Simulation summary

crystal, space group, case, functional, result
rhombohedral AgMo6S8, R-3, -, r²SCAN, weighted surface energy γ̄ (Wulff shape) 0.52 J m-2; percentage of total facet area from the dominant form in the equilibrium morphology 69 %; ECS flatness 1; crystal elongation from the Wulff construction 1.07; equilibrium morphology sphericity 0.88; formation energy of a 5 nm nanoparticle -0.670 eV atom⁻¹
NdThP3Se, P21/m, -, r²SCAN, weighted surface energy γ̄ (Wulff shape) 0.59 J m-2; percentage of total facet area from the dominant form in the equilibrium morphology 49 %; ECS flatness 2.01; crystal elongation from the Wulff construction 1.12; equilibrium morphology sphericity 0.78; formation energy of a 5 nm nanoparticle -1.340 eV atom⁻¹
tetragonal calcium tetrafluoroberyllate, I4_1/a, -, r²SCAN, weighted surface energy γ̄ (Wulff shape) 0.69 J m-2; percentage of total facet area from the dominant form in the equilibrium morphology 29 %; ECS flatness 1.28; crystal elongation from the Wulff construction 1; equilibrium morphology sphericity 0.95; formation energy of a 5 nm nanoparticle -3.834 eV atom⁻¹
tetragonal ClLa3O5Zn, P4/nmm, -, r²SCAN, weighted surface energy γ̄ (Wulff shape) 0.45 J m-2; percentage of total facet area from the dominant form in the equilibrium morphology 64 %; ECS flatness 4.11; crystal elongation from the Wulff construction 1; equilibrium morphology sphericity 0.67; formation energy of a 5 nm nanoparticle -3.091 eV atom⁻¹
rhombohedral Ca3NdNi4, R-3m, -, r²SCAN, weighted surface energy γ̄ (Wulff shape) 0.72 J m-2; percentage of total facet area from the dominant form in the equilibrium morphology 40 %; ECS flatness 2.3; crystal elongation from the Wulff construction 1
orthorhombic B3V2, Cmcm, -, r²SCAN, weighted surface energy γ̄ (Wulff shape) 2.93 J m-2; ECS flatness 1.08; crystal elongation from the Wulff construction 1.1; equilibrium morphology sphericity 0.89; formation energy of a 5 nm nanoparticle -0.646 eV atom⁻¹
tetragonal CsNdO6Ti2, P4/mmm, -, r²SCAN, weighted surface energy γ̄ (Wulff shape) 0.50 J m-2; percentage of total facet area from the dominant form in the equilibrium morphology 46 %; ECS flatness 2.42; crystal elongation from the Wulff construction 1; formation energy of a 5 nm nanoparticle -3.186 eV atom⁻¹
trigonal Cd4NTi2, P-3m1, -, r²SCAN, weighted surface energy γ̄ (Wulff shape) 0.88 J m-2; percentage of total facet area from the dominant form in the equilibrium morphology 42 %; ECS flatness 1.63; crystal elongation from the Wulff construction 1; equilibrium morphology sphericity 0.84; formation energy of a 5 nm nanoparticle -0.516 eV atom⁻¹
tetragonal N2S2Tb2Ti, I4/mmm, -, r²SCAN, weighted surface energy γ̄ (Wulff shape) 0.65 J m-2; percentage of total facet area from the dominant form in the equilibrium morphology 58 %; ECS flatness 2.62; crystal elongation from the Wulff construction 1; equilibrium morphology sphericity 0.75; formation energy of a 5 nm nanoparticle -1.981 eV atom⁻¹
hexagonal GdHTe, P-6m2, face: (0 0 1), r²SCAN, weighted surface energy γ̄ (Wulff shape) 0.79 J m-2; ECS flatness 1; crystal elongation from the Wulff construction 1.03; equilibrium morphology sphericity 0.93; formation energy of a 5 nm nanoparticle -1.206 eV atom⁻¹; area fraction of {0001} facets in the Wulff shape 1 %
η-Hf3N2, R-3m, -, r²SCAN, weighted surface energy γ̄ (Wulff shape) 1.86 J m-2; percentage of total facet area from the dominant form in the equilibrium morphology 92 %; ECS flatness 1; crystal elongation from the Wulff construction 1.12; equilibrium morphology sphericity 0.83; formation energy of a 5 nm nanoparticle -1.376 eV atom⁻¹
LaSF, P4/nmm, -, r²SCAN, weighted surface energy γ̄ (Wulff shape) 0.72 J m-2; percentage of total facet area from the dominant form in the equilibrium morphology 41 %; ECS flatness 1.19; crystal elongation from the Wulff construction 1; equilibrium morphology sphericity 0.93; formation energy of a 5 nm nanoparticle -3.348 eV atom⁻¹
beta-lithium orthophosphate, Pmn2_1, -, r2SCAN+rVV10, weighted surface energy γ̄ (Wulff shape) 0.80 J m-2; percentage of total facet area from the dominant form in the equilibrium morphology 50 %; ECS flatness 1.16; crystal elongation from the Wulff construction 1.44; equilibrium morphology sphericity 0.85; formation energy of a 5 nm nanoparticle -2.552 eV atom⁻¹
Y2UO6, P-3m1, -, r²SCAN, weighted surface energy γ̄ (Wulff shape) 0.91 J m-2; percentage of total facet area from the dominant form in the equilibrium morphology 86 %; ECS flatness 1; crystal elongation from the Wulff construction 1.29; equilibrium morphology sphericity 0.83; formation energy of a 5 nm nanoparticle -3.614 eV atom⁻¹
TbAl2C2H, R-3m, -, r²SCAN, weighted surface energy γ̄ (Wulff shape) 0.83 J m-2; percentage of total facet area from the dominant form in the equilibrium morphology 54 %; ECS flatness 2.32; crystal elongation from the Wulff construction 1; equilibrium morphology sphericity 0.76; formation energy of a 5 nm nanoparticle -0.322 eV atom⁻¹
KLaHfO4, P4/nmm, -, r²SCAN, weighted surface energy γ̄ (Wulff shape) 0.54 J m-2; percentage of total facet area from the dominant form in the equilibrium morphology 58 %; ECS flatness 3.05; crystal elongation from the Wulff construction 1; equilibrium morphology sphericity 0.74; formation energy of a 5 nm nanoparticle -3.251 eV atom⁻¹
orthorhombic B4CKN3, Cmcm, -, r²SCAN, weighted surface energy γ̄ (Wulff shape) 0.87 J m-2; percentage of total facet area from the dominant form in the equilibrium morphology 70 %; ECS flatness 4.7; crystal elongation from the Wulff construction 1.02; equilibrium morphology sphericity 0.63; formation energy of a 5 nm nanoparticle -0.872 eV atom⁻¹
orthorhombic BaCa3Hf2O9, Pmc2_1, -, r²SCAN, weighted surface energy γ̄ (Wulff shape) 0.81 J m-2; percentage of total facet area from the dominant form in the equilibrium morphology 48 %; ECS flatness 1.57; formation energy of a 5 nm nanoparticle -3.123 eV atom⁻¹
zircon-type dysprosium orthovanadate, -, -, r²SCAN, weighted surface energy γ̄ (Wulff shape) 0.81 J m-2; percentage of total facet area from the dominant form in the equilibrium morphology 65 %; ECS flatness 1; crystal elongation from the Wulff construction 1.74; equilibrium morphology sphericity 0.84; formation energy of a 5 nm nanoparticle -3.221 eV atom⁻¹
cubic barium zirconium oxide, Pm-3m, -, r²SCAN, weighted surface energy γ̄ (Wulff shape) 1.29 J m-2; percentage of total facet area from the dominant form in the equilibrium morphology 51 %; ECS flatness 1; crystal elongation from the Wulff construction 1; equilibrium morphology sphericity 0.94; formation energy of a 5 nm nanoparticle -3.444 eV atom⁻¹
LaPaO4, I41/amd, -, r²SCAN, weighted surface energy γ̄ (Wulff shape) 0.75 J m-2; ECS flatness 1.02; crystal elongation from the Wulff construction 1; equilibrium morphology sphericity 0.85; formation energy of a 5 nm nanoparticle -3.859 eV atom⁻¹
orthorhombic cadmium orthosilicate, Fddd, -, r²SCAN, weighted surface energy γ̄ (Wulff shape) 0.86 J m-2; percentage of total facet area from the dominant form in the equilibrium morphology 70 %; ECS flatness 1.22; crystal elongation from the Wulff construction 1.07; equilibrium morphology sphericity 0.89; formation energy of a 5 nm nanoparticle -1.983 eV atom⁻¹
monoclinic Ca2O11Sr3Ti2, C2/m, -, r²SCAN, weighted surface energy γ̄ (Wulff shape) 0.69 J m-2; percentage of total facet area from the dominant form in the equilibrium morphology 48 %; ECS flatness 1.69; crystal elongation from the Wulff construction 1.06; equilibrium morphology sphericity 0.80; formation energy of a 5 nm nanoparticle -2.842 eV atom⁻¹
trigonal NiS2Zr, P3m1, -, r²SCAN, weighted surface energy γ̄ (Wulff shape) 0.63 J m-2; percentage of total facet area from the dominant form in the equilibrium morphology 50 %; ECS flatness 1.3; crystal elongation from the Wulff construction 1; equilibrium morphology sphericity 0.87; formation energy of a 5 nm nanoparticle -1.285 eV atom⁻¹